LDA+U run on CuBa2O3(001) surface in Immm, 19.5 Å thick film (remark: doubtful: it includes the strain energy of another functional's geometry) finished: surface energy = 0.60 J/m^2